HfZrO4 in Pc, #7, gallium substituting for hafnium next to nitrogen substituting for oxygen (Ga_Hf–N_O), polar orthorhombic phase, Hf and Zr in alternate (001) planes, charge +1, at a 3-fold site of O, C1 symmetry, local vibrational mode: the only one, mainly a stretch of O-N
functional: r2SCAN
fractional contribution of the defect's nitrogen atom to the kinetic energy of the mode: 0.50
mode kinetic energy fraction on O at 1.39 Å from the defect's N: 0.49

AlAs, carbon substituting for arsenic next to an arsenic monovacancy (C_As–V_As), charge 0, Cs symmetry, local vibrational mode: the 5th highest of 11 found about its light atoms, mostly of atoms other than the defect's C, in a phonon gap
functional: r2SCAN
remark: the defect has a further local mode, which wasn't calculated
kinetic energy distribution (KED) fraction for one aluminum atom in the vicinity of the defect: 0.22
fraction of the mode's kinetic energy on an Al atom 2.04 Å from the defect's C (largest fraction among 3 such atoms): 0.20
proportion of the vibrational mode's kinetic energy carried by an Al neighbour 2.04 Å away from the C of the defect (2nd greatest share of 3 such neighbours): 0.16
kinetic energy distribution (KED) fraction for the 3rd most contributing of 3 Al atoms located 2.04 Å from the defect C: 0.03

alpha-quartz GeO2 in P3121, P on Ge's site next to Y on Ge's site, charge 0, C1 symmetry, local vibrational mode: the 6th highest of 9, in a phonon gap
functional: r2SCAN
fractional contribution to the mode's kinetic energy from the larger contributor of 2 oxygen atoms 1.56 Å from the defect's phosphorus: 0.35
fractional contribution of the defect's phosphorus atom to the kinetic energy of the mode: 0.24
mode kinetic energy fraction on O at 1.54 Å from the defect's P: 0.17
kinetic energy distribution (KED) fraction for one germanium atom in the vicinity of the defect: 0.08
proportion of the vibrational mode's kinetic energy carried by an O neighbour 1.56 Å away from the P of the defect (lesser share of 2 such neighbours): 0.07
mode kinetic energy fraction on O at 1.49 Å from the defect's P: 0.04

hexagonal La2O3 in P-3m1, Si on La's site next to interstitial H, charge -2, C1 symmetry, local vibrational mode: the 5th highest of 5, mainly a stretch of O-Si
functional: r2SCAN
remark: the structure may be metastable in r2SCAN
mode kinetic energy fraction on O at 1.72 Å from the defect's Si: 0.54
fractional contribution of the defect's silicon atom to the kinetic energy of the mode: 0.37
angle between the c axis and the displacement of the defect Si atom: 63 deg